| compound | symmetry | system | functional | EA [eV] |
|---|---|---|---|---|
| rock-salt MgSe | Fm-3m | (001) surface, 13.6 Å film | SCAN | 3.1 |